GFN1-xTB (tight binding) predicts that zirconium sulfide (ZrS3) (P2_1/m) (remark: doubtful: it relaxed to a cell whose proportions differ from the given one's by over 8%) has a volume of 19 Å³ per atom. DFT-PBE gives ordered AlAs0.5Sb0.5 (R3m) a hole mass (harmonic mean over directions) of 0.177 m_e, a shear modulus (Hill average) of 33.07 GPa, a Young's modulus (Hill average) of 82.93 GPa, an elastic constant C11 of 104.7 GPa and an elastic constant C12 of 33.30 GPa. PBE+D3(BJ) gives In2Na2O3Se (Imm2) a formation energy of -1.3 eV per atom. DFT-PBE gives ordered Sc0.375In0.25Al0.375N (Cm) (+0.75% isotropic strain within the (010) plane) (remark: doubtful) an electron effective mass of 1.56 electron masses.